| crystal | space group | method | longitudinal wave speed c_L in a polycrystal [km/s] | polycrystalline transverse sound velocity [km/s] | Debye temperature from elastic constants [K] |
|---|---|---|---|---|---|
| GaAl3Sb3As | Pm | DFT-r2SCAN | 4.882 | 2.814 | 307.5 |